{"compound": "(110) filled skutterudite TbFe4P12 surface", "system": "terminated by 2 P over Fe2P2 and, on the other side, terminated by P over 2 P", "method": "r2SCAN meta-GGA", "mean surface energy γ [J/m²]": 1.64, "mean tensile surface stress averaged over in-plane directions [N/m]": -0.3}
{"compound": "Mg2OSe", "space_group": "Pmmn", "system": "Mg vacancy, site 2a at 0.25 0.25 0.17", "method": "HSE06 hybrid DFT", "remark": "further charges may be stable", "(1−/2−) level relative to the valence band maximum [eV]": 0.51, "(1−/2−) level's depth below the conduction band minimum [eV]": 3.06}
{"compound": "anatase (TiO2)", "system": "Nb-on-Ti substitution next to a H interstitial defect", "method": "HSE06 hybrid DFT", "pair binding energy (Fermi level at the host's own trapped hole's level, isolated defects minus complex) [eV]": -0.15, "pair binding energy (Fermi level in the middle of the gap, isolated defects minus complex) [eV]": -0.15, "pair binding energy (Fermi level at the conduction band minimum, isolated defects minus complex) [eV]": -0.15, "pair binding energy (neutral defects, isolated defects minus complex) [eV]": -0.15}
{"compound": "cubic Sr4Al6O12Te", "space_group": "I-43m, cubic", "method": "r2SCAN meta-GGA", "shortest Al–O bond length [Å]": 1.74, "shortest Sr–O bond length [Å]": 2.51, "shortest Sr–Te bond length [Å]": 3.38}
{"compound": "GeSb", "space_group": "P-3m1", "method": "r2SCAN+rVV10", "volume per atom [Å3/atom]": 27.7}
{"compound": "triclinic CaSn2F6", "space_group": "P-1, triclinic", "system": "H interstitial defect, at the defect's most favorable μ limit", "method": "r2SCAN+rVV10 with HSE06 band edges", "formation energy with the Fermi level at midgap [eV]": 1.61}
{"compound": "Pb5O4(SO4)", "space_group": "P21/c", "system": "interstitial H", "method": "r2SCAN with HSE06 band edges", "remark": "further charges may be stable", "(1+/1−) level relative to the valence band maximum [eV]": 2.81, "(1+/1−) level's depth below the conduction band minimum [eV]": 0.64}
{"compound": "rhombohedral GeSb2Te4", "space_group": "R3m, rhombohedral", "system": "H interstitial defect", "method": "DD-RSH-CAM", "(1+/0) level relative to the valence band maximum [eV]": 0.34, "(1+/0) level's depth below the conduction band minimum [eV]": 0.00}
{"compound": "Sr5Pd2In", "space_group": "I4/mcm", "system": "(001) surface, ending in half a plane of In over 2 Sr", "method": "r2SCAN meta-GGA", "surface energy σ [J/m²]": 0.61}
{"compound": "rutile SnO2", "system": "vacant Sn site", "method": "PBE0", "remark": "the host may rearrange around v_Sn(-1); v_Sn can rearrange into a lower defect", "(1−/3−) level relative to the valence band maximum [eV]": 2.65}
{"compound": "Hf2Ge0.5Si0.5", "space_group": "I4/mcm, tetragonal", "system": "substitutionally disordered alloy", "method": "r2SCAN meta-GGA", "E_f [eV per atom]": -0.75}
{"compound": "Y2PtSn", "space_group": "P21/m", "system": "(10-1) surface, ending in Sn over Y", "method": "r2SCAN meta-GGA", "surface energy σ [J/m²]": 1.19}
{"compound": "Li2In2SiSe6", "space_group": "Cc", "system": "Al on Si's site, in the growth that favours it most", "method": "r2SCAN+rVV10 with HSE06 band edges", "defect formation energy at the valence band maximum (q = +1) [eV]": 0.74, "defect formation energy at the valence band maximum (q = 0) [eV]": 1.19, "defect formation energy at the valence band maximum (q = -1) [eV]": 1.84}
{"compound": "cubic perovskite CsCaF3", "space_group": "Pm-3m", "system": "Na on Ca's site", "method": "r2SCAN with HSE06 band edges", "remark": "further charges may be stable", "E_ZPL (electron capture, initial charge 0) [eV]": 6.75, "Franck-Condon shift dFC for capture of an electron by a center of charge 0 [eV]": 2.84, "⟨ħω⟩ (e⁻ capture, initial q = 0) [meV]": 43, "HR factor S, lower limit (e⁻ capture, charge state 0)": 66.1, "classical electron capture barrier for charge state 0 [eV]": 1.35, "emission peak energy for radiative electron capture in charge state 0 [eV]": 3.91}
{"compound": "(001) tetragonal CuAg5 surface", "space_group": "P4/mmm, tetragonal", "system": "terminated by Ag over Ag, Ag, Ag and Cu and, on the other side, terminated by Ag over Cu", "method": "r2SCAN meta-GGA", "mean surface energy γ [J/m²]": 0.98, "mean tensile surface stress averaged over in-plane directions [N/m]": 1.3}
{"compound": "4H-SiC", "space_group": "P63mc, hexagonal", "system": "P-on-C substitution next to an O interstitial defect", "method": "HSE06 hybrid DFT", "pair binding energy ((P_C-O_i)′ formed from P_C^• + O_i′′, isolated defects minus complex) [eV]": 0.96}
{"compound": "rock-salt BaSe", "system": "Y-on-Ba substitution", "method": "HSE06 hybrid DFT", "(1+/0) level relative to the valence band maximum [eV]": 2.77, "(1+/0) level's depth below the conduction band minimum [eV]": 0.04}
{"compound": "tetragonal La2Pd2O5", "space_group": "P42/m, tetragonal", "system": "La-on-Pd antisite defect", "method": "HSE06 hybrid DFT", "remark": "further charges may be stable", "(1+/0) level relative to the valence band maximum [eV]": 1.96, "(1+/0) level's depth below the conduction band minimum [eV]": 0.91}
{"compound": "(10-11) hexagonal Na2MgSn surface", "space_group": "P63/mmc, hexagonal", "system": "terminated by Na over NaMg", "method": "r2SCAN meta-GGA", "surface energy σ [J/m²]": 0.60}
{"compound": "tetragonal Sn3O4", "space_group": "P42/mbc, tetragonal", "system": "F-on-O substitution, 8g (0.33, 0.83, 0.25), in the defect's most favourable growth limit", "method": "r2SCAN with HSE06 band edges", "formation energy with the Fermi level at midgap [eV]": 0.63}
{"compound": "orthorhombic Ba2MgAs2", "space_group": "Cmc21, orthorhombic", "system": "O-on-As substitution, 4a (0, 0.17, 0.71)", "method": "HSE06 hybrid DFT", "(1+/0) level relative to the valence band maximum [eV]": 1.33, "(1+/0) level's depth below the conduction band minimum [eV]": 0.14}
{"compound": "(010) orthorhombic LaPdAl2 surface", "space_group": "Cmcm, orthorhombic", "system": "terminated by La over 2 Al", "method": "r2SCAN meta-GGA", "work function φ [eV]": 2.15}
{"compound": "monoclinic Ag4CdSi2S7", "space_group": "Cc, monoclinic", "system": "vacant Si site, 4a (0.14, 0.19, 0.72)", "method": "r2SCAN with HSE06 band edges", "number of unpaired electrons (q = +2)": 0.00, "number of unpaired electrons (q = +1)": 1, "number of unpaired electrons (q = 0)": 0.00, "number of unpaired electrons (q = -1)": 1, "number of unpaired electrons (q = -2)": 0.00, "number of unpaired electrons (q = -4)": 0.00}
{"compound": "monoclinic HfO2", "space_group": "P21/c, monoclinic", "system": "Ti-on-Hf substitution next to an Y-on-Hf substitution", "method": "r2SCAN meta-GGA", "(0/1−) level relative to the valence band maximum [eV]": 0.05, "(1−/2−) level relative to the valence band maximum [eV]": 3.63, "(2−/3−) level relative to the valence band maximum [eV]": 4.67}
{"compound": "Ho3CuSiS7", "space_group": "P63", "system": "(10-10) surface, ending in S over S and Ho, from the bulk band edges", "method": "HSE06 hybrid DFT", "remark": "4f levels left out", "IP [eV]": 6.33}
{"compound": "(210) cubic Sr6HfO8 surface", "space_group": "Fm-3m, cubic", "system": "terminated by Sr2O2 (out of Sr4O2) over O, from the bulk band edges", "method": "r2SCAN meta-GGA", "IP [eV]": 4.70}
{"compound": "(001) tetragonal AgInSiSe4 surface", "space_group": "I-4, tetragonal", "system": "terminated by a half layer of In over 2 Se, from the bulk band edges", "method": "r2SCAN+rVV10", "IP [eV]": 6.29}
{"compound": "orthorhombic Zn2VN3", "space_group": "Cmc21, orthorhombic", "system": "vanadium-on-Zn antisite defect", "method": "r2SCAN with HSE06 band edges", "remark": "further charges may be stable", "number of unpaired electrons (q = +3)": 0.00, "number of unpaired electrons (q = +2)": 1, "number of unpaired electrons (q = +1)": 2}
{"compound": "monoclinic ScO2", "space_group": "C2/m, monoclinic", "system": "N-on-O substitution, 4i site at (0.4, 0, 0.55)", "method": "r2SCAN with HSE06 band edges", "remark": "further charges may be stable", "(3+/1+) level relative to the valence band maximum [eV]": 0.07, "(3+/1+) level's depth below the conduction band minimum [eV]": 5.25, "(1+/0) level relative to the valence band maximum [eV]": 1.98, "(1+/0) level's depth below the conduction band minimum [eV]": 3.34, "(0/1−) level relative to the valence band maximum [eV]": 2.50, "(0/1−) level's depth below the conduction band minimum [eV]": 2.81}
{"compound": "(110) orthorhombic Sr6Pt(CN2)2N3 surface", "space_group": "P21212, orthorhombic", "system": "terminated by 2 Sr over N, C, Sr, N, 2 N, N, Sr, C, N, 2 Sr, Sr, N, Sr, N and 2 N, from the bulk band edges", "method": "HSE06 hybrid DFT", "EA [eV]": 2.10}
{"compound": "(001) orthorhombic Sr2LaTa3O11 surface", "space_group": "Immm, orthorhombic", "system": "terminated by Sr over 2 O", "method": "r2SCAN meta-GGA", "surface energy σ [J/m²]": 0.58}
{"compound": "chalcopyrite CdSiAs2", "space_group": "I-42d", "system": "Cd on As's site, in the growth that favours it most", "method": "r2SCAN with HSE06 band edges", "formation energy with the Fermi level at midgap [eV]": 1.77}